DFT results

Li3Cr2UTe6 (C2/m) / r2SCAN+rVV10 / plasma frequency 0.60 eV / rms Fermi velocity ⟨v_F²⟩^(1/2) 2.08 ×10⁵ m/s / electrical resistivity times electron MFP 298 ×10⁻¹⁶ Ω m² / lowest free-carrier plasma energy 0.54 eV / largest intraband plasma frequency 0.65 eV / resistivity–mean free path product along the best axis 260 ×10⁻¹⁶ Ω m²
CsLiSe (P4/nmm, no. 129) / r2SCAN+rVV10 shifted to the HSE06 gap / refractive index n (λ → ∞) 2.04 / optical dielectric constant 4.18 / n at 589 nm 2.13 / Δn(λ → ∞) 0.010 / refractive-index anisotropy at 589 nm 0.015 / Abbe coefficient 17
ScFeSi (Pnma) / r²SCAN / 3d-projected electron count per Sc site in the occupied bands 2.0 / centroid of the occupied Sc 3d PDOS (EF = 0) -1.97 eV / 3d-projected electron count per Fe site in the occupied bands 6.8 / centroid of the occupied Fe 3d PDOS (EF = 0) -2.49 eV / 3p-projected electron count per Si site in the occupied bands 3.3 / centroid of the occupied Si 3p PDOS (EF = 0) -3.04 eV
Eu2VO4 (C2/m) / r2SCAN+U / plasma frequency 1.30 eV / rms Fermi velocity ⟨v_F²⟩^(1/2) 0.85 ×10⁵ m/s / electrical resistivity times electron MFP 30.6 ×10⁻¹⁶ Ω m² / lowest free-carrier plasma energy 0.56 eV / largest intraband plasma frequency 1.94 eV / resistivity–mean free path product along the best axis 15.5 ×10⁻¹⁶ Ω m²